{"formula": "cubic HfTaFe2", "sg": "Fm-3m", "xc": "r²SCAN", "Fermi-level DOS projected onto Hf 5d orbitals (per eV per Hf atom)": 0.45, "Fermi-level DOS projected onto Ta 5d orbitals (per eV per Ta atom)": 0.54, "Fermi-level DOS projected onto Fe 3d orbitals (per eV per Fe atom)": 0.47}